Simulation summary

| Formula | Space group | System | Method | Remark | Result |
|---|---|---|---|---|---|
| RuCoNi2Al4 | P4/mmm | neutral Ni-on-Co antisite (Ni_Co), supercell of 32 atoms | r2SCAN+rVV10 | - | density of states within about 0.4 eV of the Fermi level 0.304 states/eV per atom; spin polarisation near the Fermi level 2.38 %; net spin moment of the cell 4.248 μB; largest spin moment on one atom 1.181 μB |
| HfZr3NbN5 | Cm | - | HSE06 | - | density of states within about 0.4 eV of the Fermi level 0.274 states/eV per atom |
| Hf6CoSe2 | P31m | Te-for-Se substitution (Te_Se), 1 of 6 replaced | HSE12 | - | density of states within about 0.4 eV of the Fermi level 0.398 states/eV per atom |
| Sn7Ge4Si | P3m1 | neutral Ge vacancy (site 2 of 4), 36-atom cell | PBEsol | - | density of states within about 0.4 eV of the Fermi level 0.255 states/eV per atom |
| Mo6PtGa | Pm-3 | neutral Mo vacancy, 32-atom cell | HSE06 | - | density of states within about 0.4 eV of the Fermi level 0.545 states/eV per atom |
| CaZnGe | P-6m2 | neutral Ca vacancy (V_Ca) (site 1 of 2), supercell of 36 atoms | LDA | doubtful: the average over energy may be far from the value at the Fermi level itself, and can even change the other way | density of states within about 0.4 eV of the Fermi level 0.318 states/eV per atom |
| LaScAl4 | C2/m | neutral Sc-on-La antisite (Sc_La), supercell of 36 atoms | PBEsol | - | density of states within about 0.4 eV of the Fermi level 0.601 states/eV per atom |
| YAg2Si2 | I4/mmm | neutral Si interstitial, 25-atom cell | PBEsol | - | density of states within about 0.4 eV of the Fermi level 0.244 states/eV per atom |